Computed values

When a neutral B vacancy in MgB2GeO6 (R-3, #148) (40-atom supercell) is calculated with mBEEF, the net spin moment of the cell is 3 μB and the largest spin moment on one atom is 0.755 μB.
We ran LDA on a Bi dopant on a Be site in B3 BeSe (1 of 27 replaced) (remark: doubtful) and found that its net spin moment of the cell is 0.004 μB and its largest spin moment on one atom is 0.000 μB.
When a neutral Ca interstitial in CaRuO4 (I41/amd, #141) (48-atom supercell) is calculated with PBEsol, the net spin moment of the cell is 0.006 μB and the largest spin moment on one atom is 0.787 μB.
We ran BEEF-vdW on an In dopant on a Cu site (site 2 of 2) in BaCu3O4 (Cmmm, #65) (1 of 12 replaced) (remark: doubtful: the moment doesn't fit the electron count, so bands are partly filled on this k-mesh) and found that its net spin moment of the cell is 3.381 μB and its largest spin moment on one atom is 0.413 μB.